We ran r²SCAN on r²SCAN+rVV10 geometries on an F atom (bonded to Ga of the surface; F-surface Ga 1.78 Å) of reacted SF6 (split into F3S (on N), F (on N) and 2 × F (on Ga)) on bare GaN(10-10) (coverage 1.01 per nm²) (remark: other products may be lower) and found that its Bader charge on F in the ground state is -0.72 e, its net Bader charge of the core-ionized fluorine atom, core-hole charge included is 0.01 e and its increase in the adsorbate's Bader electron population with the core hole (an overestimate of the charge transfer) is 0.23.

We ran r²SCAN on r²SCAN+rVV10 geometries on an F atom (bonded to Ti of the surface) of reacted F2 (split into 2 × F (on Ti)) on chlorinated rutile TiO2(110), with 2.6 terminal Cl and 2.6 bridging Cl per nm² (coverage 0.87 × 10¹⁴ cm⁻²) (remark: other products may be lower) and found that its Bader charge on F in the ground state is -0.59 e, its net Bader charge of the core-ionized fluorine atom, core-hole charge included is 0.04 e and its increase in the adsorbate's Bader electron population with the core hole (an overestimate of the charge transfer) is 0.36.

We ran r²SCAN on r²SCAN+rVV10 geometries on an F atom (bonded to C, and to Mo of the surface; one of 2 alike) of intact adsorbed CF2 on adsorbate-free Mo(110) (coverage 0.89 × 10¹⁴ cm⁻²) (remark: at best metastable, as a reacted form is lower) and found that its Bader charge on F in the ground state is -0.67 e, its net Bader charge of the core-ionized fluorine atom, core-hole charge included is -0.01 e and its increase in the adsorbate's Bader electron population with the core hole (an overestimate of the charge transfer) is 0.66.

When an F atom (bonded to Si of the surface; F-surface Si 1.58 Å; one of 2 alike) of the adsorbed product of the step WF5* → WF4* + F* (earlier: WF6 dissociates at its bond to F) on clean β-Si3N4(0001) surface (coverage 0.67 × 10¹⁴ cm⁻²) is calculated with r²SCAN on r²SCAN+rVV10 geometries (remark: the surface is metastable, as it has a lower form; the product may have lower forms), the Bader charge on F in the ground state is -0.84 e, the net Bader charge of the core-ionized fluorine atom, core-hole charge included is -0.04 e, the increase in the adsorbate's Bader electron population with the core hole (an overestimate of the charge transfer) is 0.20 and the full span of initial-state F 1s XPS shifts within the set of like atoms (highest − lowest) is 0.10 eV.

We ran r²SCAN on an excess fluorine atom in a-Mo2C (single cell, lowest-energy site, Mo neighbors at 2.12, 2.13, 2.17 and 2.30 Å) (remark: a most stable site has a host atom moved to another place, and a lower one may have been missed; a learned potential made the glass) and found that its F Bader charge is -0.79 e, its estimated partial volume per F atom is 8.9 Å^3 and its maximum host-atom displacement d_max (found for carbon) is 4.79 Å.

When Hf on In's site next to interstitial F in bixbyite In2O3 (Ia-3) (charge 0, on the In site with 6 O at 2.13 to 2.23 Å, atom: F with 1 Hf at 2.10 Å, 2 In at 2.21 to 2.27 Å and 6 O at 2.35 to 2.69 Å, part of the defect) is calculated with r²SCAN, the ground-state Bader charge of F is -0.79 e.

When an F atom (bonded to Si of the surface) of reacted F2 (split into CH3F (with CH3 from the slab, with no bond to the surface) and F (on Si)) on CH3–Si(111) with 100% coverage of the atop sites (coverage 0.87 × 10¹⁴ cm⁻²) is calculated with r²SCAN on r²SCAN+rVV10 geometries (remark: other products may be lower), the Bader charge on F in the ground state is -0.88 e, the net Bader charge of the core-ionized fluorine atom, core-hole charge included is -0.08 e and the increase in the adsorbate's Bader electron population with the core hole (an overestimate of the charge transfer) is 0.20.

We ran r²SCAN on r²SCAN+rVV10 geometries on an F atom (in C5H2F6O2; bonded to C; one of 6 alike) of reacted hexafluoroacetylacetone (enol) (turned into C5H3F6O3 (with OH from the slab, on Ge)) on Ge(100)-2×1 surface saturated with H–Ge–Ge–OH dimers, all oriented the same way within a row (coverage 0.78 × 10¹⁴ cm⁻²) (remark: other products may be lower) and found that its Bader charge on F in the ground state is -0.66 e, its net Bader charge of the core-ionized fluorine atom, core-hole charge included is 0.07 e, its increase in the adsorbate's Bader electron population with the core hole (an overestimate of the charge transfer) is 0.13 and its full span of initial-state F 1s XPS shifts within the set of like atoms (highest − lowest) is 0.17 eV.

When an F atom (in F5W; bonded to W; 1.9 Å above the adsorbate-free surface's top heavy atom; one of 2 alike) of the adsorbed product of the step WF6 → WF5* + F* on clean monoclinic HfO2(-111) surface (coverage 0.76 × 10¹⁴ cm⁻²) is calculated with r²SCAN on r²SCAN+rVV10 geometries (remark: the product may have lower forms), the Bader charge on F in the ground state is -0.59 e and the full span of initial-state F 1s XPS shifts within the set of like atoms (highest − lowest) is 0.31 eV.

When the V_C–F complex in orthorhombic Mo2C (dimolybdenum carbide) (#60) (F coordination: 4 Mo + 2 C) is calculated with r²SCAN, the Bader charge on F is -0.80 e and the F Bader volume is 7.9 Å^3.

We ran r²SCAN on F trapped at a vacancy of Ta in Ta5N6 (P63/mcm) (the lowest of the inequivalent Ta sites, F next to 2 Ta and 4 N) (remark: the real crystal is probably full of vacancies, unlike this ideal one) and found that its Bader charge on F is -0.70 e and its F Bader volume is 9.3 Å^3.

We ran r²SCAN on r²SCAN+rVV10 geometries on an F atom (bonded to Cl) of intact adsorbed ClF3 on MgO(100) (clean surface) (coverage 0.71 × 10¹⁴ cm⁻²) (remark: at best metastable, as a reacted form is lower; less sure, as electrons probably drifted into a level that the hole pulls down) and found that its net Bader charge of the core-ionized fluorine atom, core-hole charge included is 0.08 e and its increase in the adsorbate's Bader electron population with the core hole (an overestimate of the charge transfer) is 0.49.

We ran r²SCAN on r²SCAN+rVV10 geometries on an F atom (bonded to Ga and In of the surface) of reacted ClF3 (split into Cl (on As and In), F (on Ga), F (on In) and F (on Ga and In)) on In0.5Ga0.5As(110) (clean surface) (coverage 0.69 × 10¹⁴ cm⁻²) (remark: the alloy is an ordered stand-in; other products may be lower) and found that its Bader charge on F in the ground state is -0.81 e, its net Bader charge of the core-ionized fluorine atom, core-hole charge included is -0.09 e and its increase in the adsorbate's Bader electron population with the core hole (an overestimate of the charge transfer) is 0.23.

When a fluorine interstitial in trigonal Nb2N (diniobium nitride) (#162) (a further low-energy site, F surrounded by 6 Nb and 8 N, offset 2.18 Å from the closest undisplaced Nb position) is calculated with r²SCAN, the Bader charge on F is -0.90 e and the F Bader volume is 8.9 Å^3.

When a hydrogen interstitial neighboring a lanthanum atom occupying a calcium lattice site in cubic CaF2 (calcium fluoride) (#225) (charge 0, atom: F with 3 Ca at 2.26 to 2.39 Å and 1 La at 2.40 Å, 2.4 Å from the defect) is calculated with r²SCAN, the ground-state Bader charge of F is -0.83 e and the Δq_Bader(F) relative to the pristine bulk is 0.02 e.

We ran r²SCAN on F on O's site next to Hf on Al's site in α-Al2O3 (R-3c) (charge 0, atom: F with 2 Al at 1.82 to 1.86 Å, 1 Hf at 2.17 Å and 1 O at 2.31 Å, part of the defect) and found that its ground-state Bader charge of F is -0.92 e.